DFT results

| crystal | space group | system | theory | remark | result |
|---|---|---|---|---|---|
| Ru(0001), with a full layer of H in fcc hollows | - | intact adsorbed CH2, coverage 0.99 per nm² | r2SCAN on r2SCAN+rVV10 geometries | a bond of the surface opens | work function with the adsorbate present 4.62 eV |
| cyclo[CH(SiH2)CHCHCHCH]* -> cyclo[CH(SiH)CHCHCHCH]* + H* on Si-terminated NbSi2(10-12) | - | - | r2SCAN+rVV10//rev-vdW-DF2 | not checked against measurements | ΔE_r (each adsorbed species calculated separately) 0.05 eV |
| amorphous TiO2 with 4.1 OH/nm² | - | tricarbonyl(trimethylenemethane)ruthenium adsorbed on a full inhibitor layer of pyridine (bound by pyridine + H* → C5H6N*; 1.4 per nm²), simulation cell cross-section 1.46 nm² | transition-state theory on optB88-vdW//r2SCAN+rVV10 | not checked against measurements; one patch of a glass that a learned potential made; the reference layer relaxed to a lower form; with estimated vibrations | activation energy of non-dissociative desorption at 250 °C (Arrhenius) 0.75 eV; log10 of the molecular desorption rate constant in s⁻¹ at 150 °C 8.6; log10 of the molecular desorption rate constant in s⁻¹ at 250 °C 10.3; log10 of the molecular desorption rate constant in s⁻¹ at 350 °C 11.5 |
| Σ35 (513)[11-2] symmetric tilt grain boundary in bcc Ta | - | - | r2SCAN | not checked against measurements | perfect-crystal cleavage energy for the planes of the boundary 5.63 J/m² |
| columnar-ordered In-substituted wurtzite AlN (In on 8.33% of cation sites, filled columns parallel to the c axis) | - | fully relaxed Al44In4N48 supercell | r2SCAN+rVV10 | this method missed its lab check | k_t² 6.1 % |
| monoclinic (P21/c) HfO2 with Sr on 3.12% of the cation sites and compensating vacancies on 1.56% of the O sites | - | clamped to the polar phase's (111) plane at +1% biaxial strain, in its own lowest orientation, one quasi-random Hf31SrO63 cell | r2SCAN+rVV10 | not checked against measurements | calculated bandgap (counting any defect levels) 4.18 eV |
| unpassivated Si(100) p(2×2) surface with buckled dimers | - | reaction HfCl3* → HfCl2* + Cl* (further dissociation; following HfCl4 → HfCl3* + Cl*; the grafted Hf is bonded to two Si of the surface), periodic surface cell, 1.18 nm² | r2SCAN+rVV10 | - | formed Cl-Si bond length in the final state (FS) 2.09 angstrom |
| pristine Ag(111) | - | ordered monolayer of the thiol C2H6S (R-SH → RS* + ½ H2, R = ethyl), coverage 4.63 molecules nm⁻², 1 per surface cell | BEEF-vdW on rev-vdW-DF2 geometries | this kind of calculation missed its lab check; without the metal adatoms that real thiolates bind; such changes were mostly too negative | change in work function after coating (Δφ) -0.46 eV |
| tetragonal (P42/nmc) Hf0.5Zr0.5O2 doped with 6.25 at.% Sn (cation basis) | - | polar-phase (111) in-plane lattice, ε_∥ = 0%, this phase in its lowest-energy epitaxial orientation, single quasirandom Hf15Zr15Sn2O64 supercell | r2SCAN+rVV10 | - | ρ 8.229 g/cc; effective infrared-active mode frequency 163 cm⁻¹ |
| atomic Cl adsorbed on hydroxylated α-Al2O3(0001), with 5.1 terminal OH and 5.1 bridging OH per nm² | - | θ = 0.73 nm⁻² | r2SCAN+rVV10 | - | Q_Bader(adsorbate), net -0.28 e; adsorption-induced vacuum level shift 0.05 eV; adsorbate magnetic moment, Hirshfeld spin analysis, magnitude 0.59 μB |
| gas-phase reaction Al(CH3)ClF → AlClF + CH3 | - | - | a collision-limit estimate on ωB97M-V//PBE0-D3(BJ) with Lindemann falloff | not checked against measurements | upper bound on the rate constant as log10(k/s⁻¹), 300 °C, 100 Pa N2 -15.5 |
| (21-31) twin boundary in Mg-type Os | - | - | r2SCAN | this method missed its lab check | grain-boundary energy, γ_GB 2.339 J/m²; grain boundary expansion (excess volume per unit area) 0.32 angstrom |
| α-Si3N4 | P31c | interstitial Fe, with the pure elements as reservoirs | rev-vdW-DF2 with HSE06 band edges | a lower state may be missing; not checked against measurements | defect formation energy at mid-gap 3.42 eV; thermodynamically stable charge state at E_F = E_VBM + E_g/2 1 e |
| NiAl(110) (clean surface) | - | O atom (bonded to H and C, and to Al of the surface; donating an H bond to O) of intact adsorbed hexafluoroacetylacetone (enol), θ = 1.08 nm⁻² | PBEsol ΔSCF on r2SCAN+rVV10 geometries | its lab check passed, but had no case like this | O 1s core-level binding energy relative to E_F (calibrated against one experimental peak) 533.22 eV |
| RuTi | Pm-3m | dissolved W, rich limits set by the pure elements or spontaneous vacancies, ignoring other compounds | r2SCAN | this method missed its lab check; this route is in doubt | Q (V_Ru mechanism, equilibrium, Ru-rich, from the most stable site) 8.53 eV; Ti-rich equilibrium activation enthalpy of diffusion via V_Ru, with its most stable site as the zero of energy 5.50 eV |
| decomposition of the TaH adsorbate to Ta and H adatoms on silicon-terminated TaSi2(10-12) | - | - | harmonic transition-state theory on rev-vdW-DF2 | this method missed its lab check on barriers | log10 of the reverse rate constant in s⁻¹ at 300 °C, per site at unit coverages 10.7 |
| polar dissociation of an isolated AlF2Br molecule to AlFBr⁺ and F⁻ by electron impact | - | - | r2SCAN-D4//ωB97X-D3(BJ) | not checked against measurements | thermochemical onset at 0 K 11.32 eV |
| the gas-phase reaction vtms → SiH(CH3)3 + C2H2 | - | vtms: vinyltrimethylsilane, SiC5H12 | rev-vdW-DF2//PBE0-D3(BJ) | the same calculation in ωB97M-V missed its lab check on main-group barriers | enthalpy barrier at 298 K for one step 340.8 kJ/mol |
| the gas-phase dissociative ionization e⁻ + BH2(NEt2) → BH(NEt2)⁺ + H + 2 e⁻ | - | - | r2SCAN-D4//ωB97X-D3(BJ) | not checked against measurements | thermochemical onset at 0 K 10.48 eV |
| gas-phase dissociation HNEt2 → CH3CH2NHCH2CH2 + H | - | parent molecule: diethylamine | r2SCAN-D4//ωB97X-D3(BJ) | not checked against measurements | bond dissociation energy at 0 K 4.08 eV |
| ferroelectric LiO3Ta | R3c, #161 | Sb-for-Ta substitution (Sb(Ta)) | r2SCAN | - | closest antimony–oxygen distance, charge state +1 1.94 angstrom; displacement of Sb from the lattice site in charge state +1 0.15 angstrom; closest antimony–oxygen distance, charge state 0 1.95 angstrom; displacement of Sb from the lattice site in charge state 0 0.06 angstrom; closest antimony–oxygen distance, charge state -2 2.14 angstrom; displacement of Sb from the lattice site in charge state -2 0.06 angstrom |
| H_i near the pseudomorphic Si0.75Ge0.25/Si(001) interface | - | 4.1 Å into the Si from interface 1, bonded to 2 Si at charge +1, bonded to 1 Si at charge -1, Fermi level at the VBM of Si0.75Ge0.25, against H2 molecules | HSE06 | one site in one model; its depth differs with its charge; not checked against measurements | defect formation energy E_f for q = +1 1.13 eV |
| lanthanum ruthenium boride LaRu3B2 | P6/mmm, #191 | r2SCAN-optimized geometry | r2SCAN | - | average Fermi velocity 4.48 ×10⁵ m/s |
| CoSi | P213 | Sn on Si's site | PBEsol + defect scattering theory | not checked against measurements; only the initial slope, as a whole at.% may add far less | Δρ_0/c in the dilute limit 29.9 μΩ cm per at.% |